an O2 molecule at an interstitial site in amorphous InGaZnO with an In:Ga:Zn ratio of 2:3:1 (at a site next to a void, relaxing in charge state 0 to triplet O2 with one O–In bond of 2.53 Å and the other O not bonded to any metal) was studied in DFT (r2SCAN) (remark: a learned potential made the glass; not checked against measurements, and a related check on crystals missed; one site in one model), where its defect correlation energy U_eff equals 0.17 eV. Within harmonic transition-state theory on optB88-vdW//rev-vdW-DF2, SiH2F(ads) → SiHF(ads) + H(ads) on the Ru(0001) surface (remark: the same calculation in rev-vdW-DF2 missed its lab check on barriers; a bond is so stretched that an adsorbate may be little more than its pieces) is found to have a log10 of the reverse rate constant in s⁻¹ at 300 °C, per site at unit coverages of 11.5. gaseous SnMe3F (name: fluorotrimethyltin) was studied in binary-encounter-Bethe (BEB) theory on Hartree-Fock orbitals with an ωB97M-V threshold (remark: not checked against measurements), where its Maxwellian-averaged ionization rate coefficient at an electron temperature of 2 eV equals 2.6e-16 m³/s, its Maxwellian-averaged ionization rate coefficient at an electron temperature of 3 eV equals 2.2e-15 m³/s, its Maxwellian-averaged ionization rate coefficient at an electron temperature of 5 eV equals 1.5e-14 m³/s and its Maxwellian-averaged ionization rate coefficient at an electron temperature of 10 eV equals 8.5e-14 m³/s. Within LC-ωPBE-D3(BJ)/SMD//B3LYP-D4 with no outer waters, the aqueous conversion of [Ti(C2O4)(OH)(H2O)3]⁺ (distorted octahedral, singlet, ligand bound by 2 carboxyl O) to [Ti(C2O4)(OH)(H2O)4]⁺ (pentagonal bipyramidal, singlet, ligand bound by 2 carboxyl O) (balanced by liquid water; ligand, in any protonation state: oxalate) (remark: not checked against measurements) is found to have a standard Gibbs energy change at 25 °C of 17.3 kJ/mol. An O atom (bonded to 1 In and 2 Zn; 3.29 Å from the defect) at an O vacancy (charge 0; the missing O was bonded to 2 Ga and 2 Zn; nearest metals Ga at 1.2 Å, Zn at 1.8 Å, Zn at 1.9 Å, Ga at 2.6 Å and Ga at 2.9 Å) in InGaZnO4 (amorphous, low density, 5.53 g/cm³) was studied in DFT (r2SCAN) (remark: such values missed their lab check; a learned potential made the glass), where its ¹⁷O quadrupole coupling C_Q (eQV_zz/h) equals 4.90 MHz and its electric-field-gradient (EFG) asymmetry η equals 0.88. Within scalar-relativistic CCSD(T), an isolated pair of neutral Mg and Cu atoms (lowest electronic state found, head-on collision, by centre-of-mass energy) (remark: not checked against measurements) is found to have a r_min at 1000 eV of 0.4402 angstrom and a r_min at 3000 eV of 0.2909 angstrom. Within DFT-PBEsol, polar orthorhombic (Pca21) Hf0.5Zr0.5O2 with Er on 6.25% of the cation sites and compensating vacancies on 1.56% of the O sites ((001) film at -2% biaxial strain, one quasi-random Hf15Zr15Er2O63 cell, single domain, axis 1 the long one and 3 along the polarization as counted from fluorite) (remark: not checked against measurements) is found to have a piezoelectric stress constant e33 of -0.77 C m⁻², a piezoelectric stress constant e31 of -0.51 C m⁻², a piezoelectric stress constant e32 of -1.57 C m⁻², a piezoelectric stress constant e15 of 0.02 C m⁻² and a piezoelectric stress constant e24 of 0.84 C m⁻². Within rev-vdW-DF2, an ordered monolayer of the alkyne C6H10 (R-C≡CH → RCC* + ½ H2, R = butyl) on pristine (0001) facet of Co (molecules packed at 4.76 per nm², 1 to a cell) (remark: this kind of calculation missed its lab check) is found to have a height of the monolayer's topmost atom above that of the uncoated surface, excluding hydrogen atoms of 5.9 angstrom. Within HSE06 on r2SCAN+rVV10 geometries, antipolar orthorhombic (Pbca) ZrO2 with Pb on 9.38% of the cation sites and compensating vacancies on 4.69% of the O sites (stress-free, one quasi-random Zr29Pb3O61 cell) (remark: not checked against measurements) is found to have a calculated E_gap (counting any defect levels) of 3.9 eV. Within r2SCAN+rVV10, the removal of one surface atom as GaF3(g) on rearranged form of fluorinated β-Ga2O3(010), with terminal F and bridging F, after replacing 1.5 O per nm² by 2 F each (1.37 nm² cell) (remark: not checked against measurements; an upper bound) is found to have an energy of removal at the most favourable site found, using surface ligands where any are needed of 3.30 eV. pseudomorphic Fe on W(110) was studied in r2SCAN+rVV10, where its pseudomorphic strain of the layer relative to its own body-centred cubic (110) plane (positive when stretched) equals 10.7 %. Within DFT (r2SCAN), an O atom (neighbours Ga at 1.84 Å (which has 4 O), Ga at 1.87 Å (3 O), Zn at 2.00 Å (4 O); 2.95 Å from the defect) at an O vacancy (charge +1; the missing O was bonded to 2 Ga and 2 Zn; nearest metals Zn at 1.4 Å, Ga at 1.8 Å, Zn at 2.3 Å, Ga at 2.3 Å and Ga at 3.4 Å) in amorphous phase of In-Ga-Zn-O with 1:3:2 cation stoichiometry (remark: a learned potential made the glass; this form is never the stable one in HSE06) is found to have a s-orbital spin population in the atom's PAW sphere of 0.005 electrons and a p-orbital spin population in the atom's PAW sphere of 0.051 electrons.